amorphous SiO2 slab bearing 4.1 OH per square nanometer of surface, band of the O-H stretch of hydrogen-bonded OH bonded to Si (the higher in wavenumber of 2 such; one mode per cell) at the reacting site before the step O-H* + SiMe3(NMe2) → O-SiMe2(NMe2)* + CH4, 1.5 nm² cell | r²SCAN+rVV10 (remark: one small patch, and a learned potential made the glass) | mean internuclear distance r of the bonds taking part in the stretch 0.972 Å | longitudinal interatomic force constant (Cartesian IFC) of the bond 44.4 eV/Å² | d(H···O) 1.90 Å